Q: What does rVV10 give for TiZrTaSe6 (space group P3m1)?
A: The bulk modulus is 38 GPa.